[rVV10] orthorhombic GaSF in Pnnm, two-dimensional crystal, 4L: ionization potential (IP) = 8.4 eV
[PET-OMat-S (machine-learned potential)] cubic CoIn4 in Pm-3m: formation energy = 0.0 eV/atom
[r2SCAN] monoclinic MnGeCl4 in C2/m, neutral Ge antisite on the Mn site (Ge_Mn), supercell of 36 atoms: total magnetization of the cell = 25 μ_B, max. atomic spin moment ms = 4.533 μ_B
[HSE06] monoclinic CoCl3 in C2/m, two-dimensional crystal, 3L: electron affinity = 4.9 eV
[r2SCAN] tetragonal Y2Pt3AuGa4 in P-4m2: D(E) averaged from about 0.4 eV below to about 0.4 eV above EF = 0.492 states/eV per atom
[HSE06] α-CuInSe2, Ni atom occupying a Cu lattice site (Ni_Cu), 1 in every 8 substituted: calculated maximum bandgap in the neighbourhood of the Fermi energy = 0.536 eV, calculated HOMO-LUMO gap = 0.536 eV, total magnetization of the cell = 1 μ_B, max. atomic spin moment ms = 0.929 μ_B [expt.: undoped CuInSe2 (chalcopyrite, I-42d): band gap 1.02 eV (approximate)]
[LDA] Sc2AsSe in R-3m (remark: doubtful: it includes the strain energy of another functional's geometry): formation energy = -1.6 eV/atom
[r2SCAN] tetragonal NbNi8 in I4/mmm (remark: doubtful): lowest q = 0 optical phonon frequency ν_opt (minus sign if imaginary) = 164.6 cm⁻¹
[r2SCAN] tetragonal Ba2ZnGa4Ge3 in P-4m2, neutral Ge antisite on the Ga site (Ge_Ga) (site 3 of 3), supercell of 30 atoms: mean outward relaxation of the nearest neighbours around the defect = 0.036 angstrom, maximum atomic displacement in the host lattice = 0.072 angstrom
[MS-B86bl] CaPbO3 in Pnma, (100) surface, 8.9 Å film: ionization potential (IP) = 6.0 eV
[r2SCAN] RuBiSb in P21/c (remark: doubtful: the gap is so narrow that the bands may be crossed or inverted): calculated direct gap Eg,dir = 0.369 eV
[r2SCAN] monoclinic CuMnSeTe in Cm, neutral Mn vacancy defect (Vac_Mn), 32-atom cell, chemical potentials of the pure elements: formation energy E_f = 2.8 eV
[DD-r2SCANH] monoclinic Ga2AlPAs2 in C2, neutral As vacancy defect (Vac_As) (site 3 of 4), supercell of 48 atoms (remark: doubtful): calculated maximum bandgap in the neighbourhood of the Fermi energy = 0.849 eV
[HSE06] monoclinic InSnI3(110) surface in C2/m, film thickness 17.2 Å: calculated energy gap = 2.3 eV
[r2SCAN] rhombohedral BaSrSbCl in R3m: C33 = 24.54 GPa, C44 = 13.28 GPa, νH = 0.299, aggregate compressional wave velocity VP = 2.975 km s⁻¹, transverse acoustic velocity vT in polycrystalline form = 1.592 km s⁻¹, ΘD (elastic) = 158.0 K
[r2SCAN] tetragonal Sc10SnSiSe8 in P4/m: V/N = 21 Å³/atom